At the scalar-relativistic Hartree-Fock level, a two-atom system of uncharged Xe and Hf in free space (lowest potential curve found, separated-atom asymptote set to zero) (remark: not checked against measurements) shows an interaction energy ΔE_int at 0.4 Å of 8385.6 eV, an interaction energy ΔE_int at 0.45 Å of 5781.9 eV, an interaction energy ΔE_int at 0.5 Å of 4121.1 eV, an interaction energy ΔE_int at 0.6 Å of 2253.9 eV, an interaction energy ΔE_int at 0.7 Å of 1292.9 eV and an interaction energy ΔE_int at 0.8 Å of 771.3 eV.
At the scalar-relativistic CCSD(T) level, an isolated pair of neutral C and Se atoms (lowest electronic state found, relative to the separate atoms) (remark: not checked against measurements) shows an interaction energy ΔE_int at 0.125 Å of 9688.8 eV, an interaction energy ΔE_int at 0.15 Å of 6979.4 eV, an interaction energy ΔE_int at 0.2 Å of 3981.3 eV, an interaction energy ΔE_int at 0.25 Å of 2519.1 eV, an interaction energy ΔE_int at 0.3 Å of 1721.5 eV and an interaction energy ΔE_int at 0.35 Å of 1204.5 eV.
According to scalar-relativistic MP2, a two-atom system of uncharged Ca and Ge in free space (lowest potential curve found, separated-atom asymptote set to zero) (remark: not checked against measurements) has an interaction energy ΔE_int at 0.5 Å of 1181.3 eV, an interaction energy ΔE_int at 0.6 Å of 640.4 eV, an interaction energy ΔE_int at 0.7 Å of 381.0 eV, an interaction energy ΔE_int at 0.8 Å of 243.6 eV, an interaction energy ΔE_int at 0.9 Å of 161.2 eV and an interaction energy ΔE_int at 1 Å of 106.5 eV.
According to scalar-relativistic ωB97M-V, a two-atom system of uncharged Na and Te in free space (lowest potential curve found, separated-atom asymptote set to zero) (remark: not checked against measurements) has an interaction energy ΔE_int at 0.25 Å of 6289.1 eV, an interaction energy ΔE_int at 0.3 Å of 4174.3 eV, an interaction energy ΔE_int at 0.35 Å of 2914.4 eV, an interaction energy ΔE_int at 0.45 Å of 1496.3 eV, an interaction energy ΔE_int at 0.5 Å of 1102.4 eV and an interaction energy ΔE_int at 0.6 Å of 638.6 eV.
According to scalar-relativistic CCSD(T), a two-atom system of uncharged Mn and La in free space (lowest potential curve found, separated-atom asymptote set to zero) (remark: not checked against measurements) has an interaction energy ΔE_int at 0.9 Å of 234.8 eV, an interaction energy ΔE_int at 1 Å of 141.0 eV, an interaction energy ΔE_int at 1.1 Å of 86.00 eV, an interaction energy ΔE_int at 1.2 Å of 52.78 eV, an interaction energy ΔE_int at 1.3 Å of 32.29 eV and an interaction energy ΔE_int at 1.4 Å of 19.43 eV.
At the scalar-relativistic PBE0 level, a two-atom system of uncharged C and Ru in free space (lowest potential curve found, separated-atom asymptote set to zero) (remark: not checked against measurements) shows an interaction energy ΔE_int at 0.45 Å of 736.7 eV, an interaction energy ΔE_int at 0.5 Å of 545.5 eV, an interaction energy ΔE_int at 0.6 Å of 310.1 eV, an interaction energy ΔE_int at 0.7 Å of 175.8 eV, an interaction energy ΔE_int at 0.8 Å of 96.24 eV and an interaction energy ΔE_int at 0.9 Å of 50.64 eV.
At the scalar-relativistic CCSD(T) level, an isolated pair of neutral F and Sr atoms (lowest electronic state found, relative to the separate atoms) (remark: not checked against measurements) shows an interaction energy ΔE_int at 1 Å of 50.18 eV, an interaction energy ΔE_int at 1.1 Å of 30.52 eV, an interaction energy ΔE_int at 1.2 Å of 18.29 eV, an interaction energy ΔE_int at 1.3 Å of 10.20 eV, an interaction energy ΔE_int at 1.4 Å of 4.645 eV and an interaction energy ΔE_int at 1.5 Å of 0.813 eV.
According to scalar-relativistic ωB97M-V, a two-atom system of uncharged Ar and Cu in free space (lowest potential curve found, separated-atom asymptote set to zero) (remark: not checked against measurements) has an interaction energy ΔE_int at 1.8 Å of 2.050 eV, an interaction energy ΔE_int at 2 Å of 0.902 eV, an interaction energy ΔE_int at 2.2 Å of 0.435 eV, an interaction energy ΔE_int at 2.4 Å of 0.227 eV, an interaction energy ΔE_int at 2.6 Å of 0.121 eV and an interaction energy ΔE_int at 2.8 Å of 0.062 eV.
According to scalar-relativistic Hartree-Fock, a two-atom system of uncharged Ca and Zn in free space (lowest potential curve found, separated-atom asymptote set to zero) (remark: not checked against measurements) has an interaction energy ΔE_int at 1.8 Å of 7.366 eV, an interaction energy ΔE_int at 2 Å of 4.541 eV, an interaction energy ΔE_int at 2.2 Å of 2.845 eV, an interaction energy ΔE_int at 2.4 Å of 1.849 eV, an interaction energy ΔE_int at 2.6 Å of 1.303 eV and an interaction energy ΔE_int at 2.8 Å of 0.828 eV.
According to scalar-relativistic r2SCAN, a two-atom system of uncharged C and Cl in free space (lowest potential curve found, separated-atom asymptote set to zero) (remark: not checked against measurements) has an interaction energy ΔE_int at 0.35 Å of 733.6 eV, an interaction energy ΔE_int at 0.4 Å of 522.9 eV, an interaction energy ΔE_int at 0.45 Å of 384.6 eV, an interaction energy ΔE_int at 0.5 Å of 291.6 eV, an interaction energy ΔE_int at 0.6 Å of 180.2 eV and an interaction energy ΔE_int at 0.7 Å of 114.1 eV.
According to scalar-relativistic CCSD(T), a two-atom system of uncharged Tc and W in free space (lowest potential curve found, separated-atom asymptote set to zero) (remark: not checked against measurements; lacks spin-orbit coupling, which matters here) has an interaction energy ΔE_int at 1.1 Å of 129.1 eV, an interaction energy ΔE_int at 1.2 Å of 73.83 eV, an interaction energy ΔE_int at 1.3 Å of 41.32 eV, an interaction energy ΔE_int at 1.4 Å of 21.45 eV, an interaction energy ΔE_int at 1.5 Å of 9.475 eV and an interaction energy ΔE_int at 1.6 Å of 2.520 eV.
According to scalar-relativistic r2SCAN, a two-atom system of uncharged Li and Pb in free space (lowest potential curve found, separated-atom asymptote set to zero) (remark: not checked against measurements; lacks spin-orbit coupling, which matters here) has an interaction energy ΔE_int at 0.7 Å of 157.5 eV, an interaction energy ΔE_int at 0.8 Å of 100.0 eV, an interaction energy ΔE_int at 0.9 Å of 64.33 eV, an interaction energy ΔE_int at 1 Å of 42.10 eV, an interaction energy ΔE_int at 1.1 Å of 28.08 eV and an interaction energy ΔE_int at 1.2 Å of 19.06 eV.
According to scalar-relativistic PBE0, a two-atom system of uncharged Mo and La in free space (lowest potential curve found, separated-atom asymptote set to zero) (remark: not checked against measurements) has an interaction energy ΔE_int at 0.35 Å of 8839.6 eV, an interaction energy ΔE_int at 0.4 Å of 6088.0 eV, an interaction energy ΔE_int at 0.45 Å of 4380.7 eV, an interaction energy ΔE_int at 0.5 Å of 3240.6 eV, an interaction energy ΔE_int at 0.6 Å of 1836.3 eV and an interaction energy ΔE_int at 0.7 Å of 1058.6 eV.
According to scalar-relativistic ωB97M-V, an isolated pair of neutral Ar and Ta atoms (lowest electronic state found, relative to the separate atoms) (remark: not checked against measurements) has an interaction energy ΔE_int at 0.7 Å of 576.2 eV, an interaction energy ΔE_int at 0.8 Å of 353.6 eV and an interaction energy ΔE_int at 0.9 Å of 221.3 eV.
According to scalar-relativistic LDA, an isolated pair of neutral Mg and Ca atoms (lowest electronic state found, relative to the separate atoms) (remark: not checked against measurements) has an interaction energy ΔE_int at 1.5 Å of 12.26 eV, an interaction energy ΔE_int at 1.6 Å of 9.187 eV, an interaction energy ΔE_int at 1.8 Å of 5.603 eV, an interaction energy ΔE_int at 2 Å of 3.699 eV, an interaction energy ΔE_int at 2.2 Å of 2.396 eV and an interaction energy ΔE_int at 2.4 Å of 1.497 eV.
At the scalar-relativistic MP2 level, a two-atom system of uncharged Ar and Ti in free space (lowest potential curve found, separated-atom asymptote set to zero) (remark: not checked against measurements) shows an interaction energy ΔE_int at 0.2 Å of 7684.4 eV, an interaction energy ΔE_int at 0.25 Å of 4937.2 eV, an interaction energy ΔE_int at 0.3 Å of 3254.5 eV, an interaction energy ΔE_int at 0.35 Å of 2225.8 eV, an interaction energy ΔE_int at 0.4 Å of 1580.3 eV and an interaction energy ΔE_int at 0.45 Å of 1151.4 eV.
At the scalar-relativistic CCSD(T) level, a two-atom system of uncharged Be and Mn in free space (lowest potential curve found, separated-atom asymptote set to zero) (remark: not checked against measurements) shows an interaction energy ΔE_int at 0.1 Å of 7330.9 eV, an interaction energy ΔE_int at 0.125 Å of 5145.8 eV, an interaction energy ΔE_int at 0.15 Å of 3790.6 eV, an interaction energy ΔE_int at 0.2 Å of 2224.6 eV, an interaction energy ΔE_int at 0.25 Å of 1386.1 eV and an interaction energy ΔE_int at 0.3 Å of 905.2 eV.
At the scalar-relativistic CCSD(T) level, a two-atom system of uncharged B and Cl in free space (lowest potential curve found, separated-atom asymptote set to zero) (remark: not checked against measurements) shows an interaction energy ΔE_int at 1.3 Å of -0.908 eV and an interaction energy ΔE_int at 1.4 Å of -3.214 eV.
According to scalar-relativistic LDA, a two-atom system of uncharged Mg and Hf in free space (lowest potential curve found, separated-atom asymptote set to zero) (remark: not checked against measurements; lacks spin-orbit coupling, which matters here) has an interaction energy ΔE_int at 0.9 Å of 155.8 eV, an interaction energy ΔE_int at 1 Å of 104.0 eV, an interaction energy ΔE_int at 1.1 Å of 68.98 eV, an interaction energy ΔE_int at 1.2 Å of 46.07 eV, an interaction energy ΔE_int at 1.3 Å of 31.20 eV and an interaction energy ΔE_int at 1.4 Å of 21.30 eV.
At the scalar-relativistic ωB97M-V level, an isolated pair of neutral Be and Pb atoms (lowest electronic state found, relative to the separate atoms) (remark: not checked against measurements; lacks spin-orbit coupling, which matters here) shows an interaction energy ΔE_int at 0.8 Å of 125.8 eV, an interaction energy ΔE_int at 0.9 Å of 80.09 eV, an interaction energy ΔE_int at 1 Å of 52.43 eV, an interaction energy ΔE_int at 1.1 Å of 35.04 eV, an interaction energy ΔE_int at 1.2 Å of 23.80 eV and an interaction energy ΔE_int at 1.3 Å of 16.30 eV.
According to scalar-relativistic ωB97M-V, a two-atom system of uncharged Mn and Sr in free space (lowest potential curve found, separated-atom asymptote set to zero) (remark: not checked against measurements) has an interaction energy ΔE_int at 1.2 Å of 46.27 eV, an interaction energy ΔE_int at 1.3 Å of 30.21 eV, an interaction energy ΔE_int at 1.4 Å of 20.08 eV, an interaction energy ΔE_int at 1.5 Å of 13.74 eV, an interaction energy ΔE_int at 1.6 Å of 9.416 eV and an interaction energy ΔE_int at 1.8 Å of 5.073 eV.
According to scalar-relativistic LDA, a two-atom system of uncharged Kr and Os in free space (lowest potential curve found, separated-atom asymptote set to zero) (remark: not checked against measurements) has an interaction energy ΔE_int at 0.8 Å of 571.1 eV, an interaction energy ΔE_int at 0.9 Å of 353.2 eV and an interaction energy ΔE_int at 1 Å of 221.5 eV.
At the scalar-relativistic r2SCAN level, a two-atom system of uncharged Ca and Rb in free space (lowest potential curve found, separated-atom asymptote set to zero) (remark: not checked against measurements) shows an interaction energy ΔE_int at 0.25 Å of 8040.9 eV, an interaction energy ΔE_int at 0.3 Å of 5267.4 eV, an interaction energy ΔE_int at 0.35 Å of 3663.6 eV, an interaction energy ΔE_int at 0.4 Å of 2595.9 eV, an interaction energy ΔE_int at 0.45 Å of 1833.7 eV and an interaction energy ΔE_int at 0.5 Å of 1334.5 eV.
According to scalar-relativistic Hartree-Fock, a two-atom system of uncharged Y and I in free space (lowest potential curve found, separated-atom asymptote set to zero) (remark: not checked against measurements) has an interaction energy ΔE_int at 0.8 Å of 626.6 eV, an interaction energy ΔE_int at 0.9 Å of 400.2 eV, an interaction energy ΔE_int at 1 Å of 268.3 eV, an interaction energy ΔE_int at 1.1 Å of 185.4 eV, an interaction energy ΔE_int at 1.2 Å of 129.9 eV and an interaction energy ΔE_int at 1.3 Å of 91.19 eV.